First-principles data

Formula	Space group	Case	Functional	Remark	Strain energy per atom [meV per atom]	Uniaxial stress σ (positive in tension) [GPa]
hexagonal vanadium monoselenide (VSe)	P6_3/mmc	under uniaxial strain of +1.6% in the [1-100] direction	SevenNet-l3i5 (machine-learned potential)	not the ground state	1.133	1.304
WRu3	Imm2	-3% uniaxial strain along [001]	PET-OMAD-S (machine-learned potential)	-	15.04	-12.01